mTASK gives Ca1 Fe1 Sc2 Se6 (R-3) a net magnetic moment μ of 0.48 μB per atom.